Y6Pt13Ga4 (Im-3m) by DFT-r2SCAN => R(450 nm) 44 %, R(550 nm) 45 %, R(633 nm) 51 %, R(650 nm) 53 %
tetragonal Y-Mg-Au-In compound Y₂MgAu₄In (P4/mmm) by DFT-r2SCAN => R(450 nm) 46 %, R(550 nm) 66 %, R(633 nm) 73 %, R(650 nm) 73 %
orthorhombic Ba-Ag-Zn compound Ba₃Ag₂Zn₃ (Cmcm) by DFT-r2SCAN => R(450 nm) 59 %, R(550 nm) 64 %, R(633 nm) 68 %, R(650 nm) 69 %
PrCuGa3 (I4mm) by DFT-r2SCAN => R(450 nm) 58 %, R(550 nm) 59 %, R(633 nm) 61 %, R(650 nm) 60 %
In5Te3 (Cmcm) by r2SCAN+rVV10 => R(450 nm) 62 %, R(550 nm) 60 %, R(633 nm) 59 %, R(650 nm) 60 %
RbCu4Se3 (P4/mmm) by DFT-r2SCAN => R(450 nm) 21 %, R(550 nm) 22 %, R(633 nm) 18 %, R(650 nm) 18 %
tetragonal yttrium scandium zirconium oxide (Y₂ScZrO) (P4/mmm) by DFT-r2SCAN => R(450 nm) 46 %, R(550 nm) 47 %, R(633 nm) 51 %, R(650 nm) 51 %
Y3GaSi (Cmmm) by DFT-r2SCAN => R(450 nm) 38 %, R(550 nm) 52 %, R(633 nm) 56 %, R(650 nm) 56 %
hexagonal Ta-Ru compound TaRu₇ (P6̄m2) by DFT-r2SCAN => R(450 nm) 67 %, R(550 nm) 70 %, R(633 nm) 70 %, R(650 nm) 70 %
tetragonal calcium yttrium magnesium oxide (CaY₂MgO) (P4/mmm) by DFT-r2SCAN => R(450 nm) 53 %, R(550 nm) 49 %, R(633 nm) 48 %, R(650 nm) 47 %
Ti2RhAl3 (P63/mmc) by DFT-r2SCAN => R(450 nm) 45 %, R(550 nm) 56 %, R(633 nm) 59 %, R(650 nm) 59 %
tetragonal rhodium tin phosphide (Rh₅SnP) (P4/mmm) by DFT-r2SCAN => R(450 nm) 60 %, R(550 nm) 59 %, R(633 nm) 53 %, R(650 nm) 53 %
YHf2Pt2 (I4/mmm) by DFT-r2SCAN => R(450 nm) 37 %, R(550 nm) 46 %, R(633 nm) 48 %, R(650 nm) 50 %
tetragonal strontium nickel rhodium antimonide (SrNiRhSb₂) (P4/nmm) by DFT-r2SCAN => R(450 nm) 30 %, R(550 nm) 44 %, R(633 nm) 51 %, R(650 nm) 54 %
Y2Ni3Ga6 (P-62m) by DFT-r2SCAN => R(450 nm) 48 %, R(550 nm) 44 %, R(633 nm) 55 %, R(650 nm) 56 %
orthorhombic calcium lanthanum rhodium arsenide (CaLaRh₂As₂) (Imm2) by DFT-r2SCAN => R(450 nm) 46 %, R(550 nm) 54 %, R(633 nm) 53 %, R(650 nm) 52 %
cubic Ba₆OSSn₂ (Fm3̄m) by r2SCAN+rVV10 => R(450 nm) 32 %, R(550 nm) 42 %, R(633 nm) 42 %, R(650 nm) 41 %
rhombohedral Mg-Pd-Sn compound Mg₄Pd₅Sn₄ (R3m) by DFT-r2SCAN => R(450 nm) 17 %, R(550 nm) 75 %, R(633 nm) 83 %, R(650 nm) 84 %
tetragonal strontium manganese ruthenium germanide (SrMnRuGe₂) (I4̄m2) by DFT-r2SCAN => R(450 nm) 45 %, R(550 nm) 46 %, R(633 nm) 46 %, R(650 nm) 45 %
orthorhombic chromium antimonide (CrSb₂) (Pnnm) by DFT-r2SCAN => R(450 nm) 56 %, R(550 nm) 54 %, R(633 nm) 55 %, R(650 nm) 55 %
hexagonal Y-Co-Al compound Y₂Co₃Al (P6₃/mmc) by DFT-r2SCAN => R(450 nm) 57 %, R(550 nm) 56 %, R(633 nm) 58 %, R(650 nm) 58 %
tetragonal yttrium copper silver germanide (Y₂Cu₃AgGe₄) (P4̄m2) by DFT-r2SCAN => R(450 nm) 53 %, R(550 nm) 53 %, R(633 nm) 55 %, R(650 nm) 55 %
tetragonal barium palladium platinum arsenide (Ba₂PdPt₄As₃) (P4̄m2) by DFT-r2SCAN => R(450 nm) 44 %, R(550 nm) 48 %, R(633 nm) 43 %, R(650 nm) 44 %
tetragonal yttrium nickel rhodium boride (YNiRh₂B) (P4/mmm) by DFT-r2SCAN => R(450 nm) 51 %, R(550 nm) 60 %, R(633 nm) 61 %, R(650 nm) 60 %